Simulation summary

## Li8Ta2O9 (P-1), W atom occupying a Ta lattice site, 2i site at (0.24, 0.13, 0.64)
hybrid DFT (HSE06) results
(+1/0) level relative to the valence band maximum: 4.01 eV
(+1/0) level's depth below the conduction band minimum: 1.55 eV
(0/-1) level relative to the valence band maximum: 4.89 eV
(0/-1) level's depth below the conduction band minimum: 0.68 eV
(-1/-2) level relative to the valence band maximum: 5.12 eV
(-1/-2) level's depth below the conduction band minimum: 0.45 eV

## wurtzite AlN (P63mc), interstitial H next to interstitial H
DFT (r2SCAN) results
(+2/0) level relative to the valence band maximum: 1.66 eV
(0/-2) level relative to the valence band maximum: 3.61 eV

## baddeleyite-type hafnium dioxide, C-F pair (C(O)–F(i))
DFT (r2SCAN) results
remark: the host may rearrange around C_O–F_i(-1); C_O–F_i can rearrange into a lower defect
(0/-1) level relative to the valence band maximum: 2.80 eV
(-1/-3) level relative to the valence band maximum: 2.88 eV

## lanthanum carbonate fluoride (P-62m), O vacancy, Wyckoff position 3g (0.42, 0, 0.5)
DD-RSH-CAM results
remark: The perfect crystal gains by a distortion that a defect or a carrier set off in another calculation, so it is probably unstable at 0 K, and these numbers are for the undistorted form
(-1/-2) level relative to the valence band maximum: 7.87 eV
(-1/-2) level's depth below the conduction band minimum: 1.36 eV